DFT results

## tungsten in Im-3m, random distribution of S on the W sublattice, concentration of 12.0 per 100 host sites
GGA-PBEsol results
remark: not fully relaxed
N(E$_F$): 0.53 states/(eV atom)

## nickel monoaluminide in Pm-3m, random distribution of Nb on the Al sublattice, 12% of Al sites or 6.1 defects per 100 total sites, initial magnetic moments parallel
LDA on PBEsol geometries results
N(E$_F$): 0.50 states/(eV atom)

## Al3Hf in I4/mmm, free-standing 2.35 nm thick (112) film, D022 structure, 10 atomic layers
r²SCAN results
N(E$_F$): 0.378 states/(eV atom)

## Ru$_{48}$W$_{12}$C$_{40}$ (amorphous), quenched from the melt
GGA-PBEsol results
remark: some light atoms bonded to each other; a learned potential made the glass
electronic density of states at the Fermi energy: 0.58 states/(eV atom)

## nickel monosilicide in Pnma, random distribution of Cl on the Si sublattice, c = 12.0/100 per lattice site, or 24% relative to Si sites only
r2SCAN on PBEsol geometries results
remark: a cell changed shape, which a film might not allow
N(E$_F$): 0.38 states/(eV atom)

## titanium trialuminide in I4/mmm, self-supporting film (orientation (112), thickness 2.97 nm), D0₂₂ (tI8) structure, thickness 13 atomic layers
PBEsol on rescaled r2SCAN geometries results
remark: functionals differ widely on its moments
N(E$_F$): 0.507 states/(eV atom)

## diplatinum silicide in I4/mmm, self-supporting film (orientation (101), thickness 0.33 nm), slab of 3 atomic layers cleaved to leave Pt 0.82 Å above the underlying Si plane on each face
PBEsol on rescaled r2SCAN geometries results
N(E$_F$): 0.420 states/(eV atom)

## Re in P63/mmc, free-standing 1.05 nm diameter [10-10] nanowire, 28 atoms per repeat
r²SCAN results
remark: magnetic here, unlike the bulk, perhaps spuriously; functionals differ widely on its moments
N(E$_F$): 0.834 states/(eV atom)